Calculated properties

Tl2MnCl5Br in I4mm, no. 107 was studied in r²SCAN+rVV10, where its average volume per atom equals 25.4 Å^3/atom.

GaTaO4 in F-43m, no. 216 was studied in optB86b-vdW, where its average volume per atom equals 25.4 Å^3/atom.

Zr3Ga in P63/mmc, no. 194 was studied in WC, where its calculated energy band gap equals 0.00 eV.

CdGeBi2 in I-42d was studied in r2SCAN, where its softest optical mode frequency at q = 0 (negative if unstable) equals 14.66 cm^-1.